formula & case & method & remark & Ta 4f7/2 core-level shift with respect to the substrate line [eV] \\
\hline
bare θ-TaN(0001), ending in Ta & surface Ta atom (bonded to 3 N, and to Mo and Cl of the adsorbate; level with the adsorbate-free surface's top heavy atom) beside reacted MoO2Cl2 (split into ClMo (on Ta), 2 × O (on Ta) and Cl (on Ta)), coverage 1.12 per nm² & PBEsol ΔSCF on r2SCAN+rVV10 geometries & its lab check passed, but had no case like this; the surface is metastable, as it has a lower form; other products may be lower & -0.87 \\